{"compound": "ordered Li0.5Na0.5Cl", "space_group": "I-42d", "method": "TASK", "electron effective mass [m_e]": 0.55}
{"compound": "InNaAg2Br4", "space_group": "P2/m", "method": "PBEsol", "electron effective mass [m_e]": 0.46}